Calculated properties

PBEsol ΔSCF on r2SCAN+rVV10 geometries gives a surface Zn atom (bonded to 3 O, and to N of the adsorbate; 1.0 Å below the adsorbate-free surface's top heavy atom) beside the adsorbed product of the step Hf(NMe2)3* → Hf(NMe2)2* + NMe2* (earlier: Hf(NMe2)4 dissociates at its bond to NMe2) on bare a-InGaZnO4 (coverage 0.86 per nm²) (remark: its lab check passed, but had no case like this; one small patch, and a learned potential made the glass; its calibration, in a metal, may not carry over; the product may have lower forms) a core-level Zn 2p3/2 binding energy (from the vacuum level of the adsorbate-free surface, calibrated to one measured line) of 1027.36 eV. HSE06 ΔSCF on r2SCAN+rVV10 geometries gives a surface Zn atom (bonded to 3 O, and to N of the adsorbate; 0.3 Å above the adsorbate-free surface's top heavy atom) beside the adsorbed product of the step SiH3* → SiH2* + H* (earlier: SiH3(NiPr2) dissociates at its bond to NiPr2) on clean wurtzite ZnO(10-10) (coverage 0.75 per nm²) (remark: its lab check passed, but had no case like this; its calibration, in a metal, may not carry over; the product may have lower forms) a core-level Zn 2p3/2 binding energy (from the vacuum level of the adsorbate-free surface, calibrated to one measured line) of 1027.00 eV.